Computed values

Q: What does r2SCAN on r2SCAN+rVV10 geometries give for a C atom (bonded to 3 H and Pt; one of 3 alike) of intact adsorbed Pt(MeCp)Me3 on hydroxylated (1̄11) surface of monoclinic ZrO₂ with 4.5 bridging OH groups per nm² (adsorbate coverage of 0.75 per nm²)?
A: The Bader charge of C (ground state) is -0.11 e, the Bader charge of C (with the core hole, counting its charge) is -1.05 e, the adsorbate's gain of Bader electrons with the core hole (which overstates the charge transfer) is 0.07 and the range of the initial-state C 1s shifts over the like atoms (highest less lowest) is 0.09 eV.

Task: estimate the r2SCAN on r2SCAN+rVV10 geometries result for a C atom (bonded to 2 C and O) of intact adsorbed acetylacetone (enol) on bare Si(111) reconstructed 2×2 with adatoms and rest atoms (adsorbate coverage of 0.65 per nm²) (remark: the real surface's full reconstruction is left out; at best metastable, as a reacted form is lower; less sure, as electrons probably drifted into a level that the hole pulls down).
Answer: Bader charge of C (with the core hole, counting its charge) -0.65 e and adsorbate's gain of Bader electrons with the core hole (which overstates the charge transfer) 0.34